DFT results

Task: estimate the r²SCAN+rVV10 result for Al2NaRbSe4 (No. 97).
Answer: volume 25.3 Å³/atom

Task: estimate the r2SCAN meta-GGA result for Pd5Mg4As4 (No. 215).
Answer: computed band gap 0.00 eV

Q: What does r2SCAN meta-GGA give for AlSr2SbO6 (No. 225)?
A: The hole mass in the heaviest direction is 1.71 mₑ, the holes' distance to the next band at their edge is 0.00 eV, the electrons' least distance to the next band, among the states near their edge is 2.90 eV, the holes' least distance to the next band, among the states near their edge is 0.00 eV, the distance from the electrons' edge to the other spin's is 0.00 eV and the distance from the holes' edge to the other spin's is 0.00 eV.

Task: estimate the PBEsol with the coupling to phonons, with spin-orbit coupling result for NbPbS2 (No. 187).
Answer: Sommerfeld coefficient γ, with spin-orbit coupling 4.96 mJ/(mol K²)

Q: What does r2SCAN meta-GGA give for Pb2Pt3O8 (C2/m)?
A: The computed band gap is 1.17 eV.

Q: What does r2SCAN meta-GGA give for GeSi2O6 (No. 5)?
A: The static permittivity is 4.9.

Q: What does r2SCAN meta-GGA give for Li2LaO2(OH) (P21/m) (remark: without LO-TO splitting)?
A: The top optical phonon is 3755 cm-1.

Task: estimate the r2SCAN meta-GGA result for AlYO3 (No. 167).
Answer: computed least direct gap 5.71 eV